First-principles data

fluorite ZrO$_{2}$ by B3LYP => unit-cell edge length a 5.117 Å [expt.: a = 5.07 Å (fluorite)]